At the HSE06 on r²SCAN geometries level, a Ga atom (bonded to 4 O; 3.57 Å from the defect) at an O vacancy (charge +2; the missing O was bonded to 3 Ga; nearest metals Ga at 2.2 Å, Ga at 2.5 Å, Ga at 2.5 Å, Ga at 3.0 Å and Ga at 3.6 Å) in non-crystalline Ga<sub>2</sub>O<sub>3</sub> (remark: such values missed their lab check; a learned potential made the glass) shows a ⁷¹Ga quadrupole coupling C_Q (eQV_zz/h) of 20.1 MHz.